α-cristobalite SiO₂(101) with a single-silanol density of 4.9 nm⁻², reaction O-H* + ZrCp(NMe2)3 → O-Zr(NMe2)3* + CpH (first ligand exchange), 1.63 nm² surface cell / transition-state theory on rev-vdW-DF2//r²SCAN+rVV10 (remark: r2SCAN+rVV10 missed its lab check on barriers; a barrierless path may exist; a higher saddle may lie on the way) / log10 of the first-order rate constant in s⁻¹ for barrier crossing from the adsorbed state at 100 °C 4.1 / log10 of the first-order rate constant in s⁻¹ for barrier crossing from the adsorbed state at 200 °C 6.1 / log10 of the first-order rate constant in s⁻¹ for barrier crossing from the adsorbed state at 300 °C 7.4 / log10 of the first-order rate constant in s⁻¹ for barrier crossing from the adsorbed state at 400 °C 8.3